Calculated properties

monoclinic GeSn3Si2N8 [C2] (-1.5% biaxial strain in the (001) plane) was studied in SevenNet-l3i5 (machine-learned potential), where its total energy per atom referenced to zero strain equals 5.137 meV/atom and its mean biaxial stress (tension positive) equals -4.307 GPa.
Within PBEsol, orthorhombic ordered Hf0.5Ti0.5O2 [Pnc2] (-2.4% biaxial strain in the (001) plane) is found to have a total energy per atom referenced to zero strain of 14.02 meV/atom and a mean biaxial stress (tension positive) of -8.334 GPa.
PtPdF8 [C2] (-0.5% uniaxial strain along [100]) was studied in PET-MAD-S 1.6 (machine-learned potential), where its total energy per atom referenced to zero strain equals 0.045 meV/atom and its σ_uniaxial (tensile > 0) equals -0.222 GPa.
Cd4S3Te [Amm2] (+3% biaxial strain in the (010) plane, other dimensions held) was studied in PBE (remark: doubtful), where its total energy per atom referenced to zero strain equals 14.54 meV/atom.
Within PBEsol, chalcopyrite CuInSe2 [I-42d] (+1.5% shear strain between [100] and [001]) is found to have a total energy per atom referenced to zero strain of 0.533 meV/atom.
Within PET-OMat-S (machine-learned potential), tetragonal Li3PS4 [I-42m] (-2% uniaxial strain along [110]) is found to have a total energy per atom referenced to zero strain of 0.805 meV/atom and a σ_uniaxial (tensile > 0) of -0.697 GPa.
hcp Fe [P63/mmc] (+3% uniaxial strain along [11-20]) was studied in EAM (force field) (remark: doubtful), where its total energy per atom referenced to zero strain equals -32.82 meV/atom and its σ_uniaxial (tensile > 0) equals -6.719 GPa.
Within MACE-MPA-0 (machine-learned potential), orthorhombic LiC [Immm] (+4.5% biaxial strain in the (001) plane) is found to have a total energy per atom referenced to zero strain of 17.84 meV/atom and a mean biaxial stress (tension positive) of 4.649 GPa.
orthorhombic ordered Si0.5Ge0.125Sn0.375 [Cmm2] (-0.8% biaxial strain in the (001) plane) was studied in GFN1-xTB (tight binding), where its total energy per atom referenced to zero strain equals -16.44 meV/atom and its mean biaxial stress (tension positive) equals 1.459 GPa.
Within PBE, a sheet of MoSe2 (+3% biaxial strain in its plane) is found to have a total energy per atom referenced to zero strain of 21.79 meV/atom and an average in-plane stress σ_2D (+ tensile, − compressive) of 3.483 N/m.
Within GFN1-xTB (tight binding), orthorhombic Pb8S2Se3Te3 [Pmm2] (-1% uniaxial strain along [001]) is found to have a total energy per atom referenced to zero strain of 0.559 meV/atom and a σ_uniaxial (tensile > 0) of -0.657 GPa.
Within PET-MAD-S 1.6 (machine-learned potential), hexagonal Pd6Ge2Si [P-62m] (+2.4% biaxial strain in the (0001) plane) is found to have a total energy per atom referenced to zero strain of 3.827 meV/atom and a mean biaxial stress (tension positive) of 1.561 GPa.